First-principles data

Compound & Space group & Theory & Mean Bader basin volume V$_{Bader}$ of Ba [Å3] & Mean Bader basin volume V$_{Bader}$ of Pd [Å3] \\
\hline
Ba$_5$Pd$_2$ & C2/c & DFT (r2SCAN) & 41.7 & 46.2 \\